{"formula": "YRh2Zn3", "sg": "P6/mmm", "case": "Al substituting for Zn, 1 in 18", "xc": "LDA", "remark": "doubtful: it includes the strain energy of another functional's geometry", "substitution energy E_sub [eV]": -0.76}
{"formula": "CdI2-type vanadium(II) bromide", "sg": "P-3m1", "case": "freestanding sheet, 1 layer", "xc": "rVV10", "remark": "not the ground state", "ionization potential (IP) [eV]": 4.75}
{"formula": "L21 HfNi2Al", "case": "Ti incorporated on the Hf sublattice, 1 in 8", "xc": "HSE06", "electronic DOS in a window of about ±0.4 eV centered on the Fermi energy [states/eV per atom]": 0.494}
{"formula": "rock-salt indium arsenide", "case": "Hf incorporated on the In sublattice, 1 in 16", "xc": "SevenNet-0 (machine-learned potential)", "substitution energy E_sub [eV]": -1.99}
{"formula": "tetragonal Cr4Ga", "sg": "I4/m", "xc": "LDA", "remark": "doubtful: the average over energy may be far from the value at the Fermi level itself, and can even change the other way", "electronic DOS in a window of about ±0.4 eV centered on the Fermi energy [states/eV per atom]": 0.673}
{"formula": "In2Al2BAs5", "sg": "R3m", "case": "neutral In vacancy (site 2 of 2), 40-atom cell, from the pure elements", "xc": "PET-OMat-S (machine-learned potential)", "ΔEf [eV]": 1.89}
{"formula": "monoclinic Cs2Rb4Au6Sb3As", "sg": "Pm", "xc": "LDA", "remark": "doubtful: it includes the strain energy of another functional's geometry", "alloy formation enthalpy from the R-3m parent compounds CsRb2Au3Sb2 and CsRb2Au3As2 [meV/atom]": 3.925}
{"formula": "Zr3C2O", "sg": "C2/m", "xc": "r2SCAN", "ΔEf [eV per atom]": -1.73}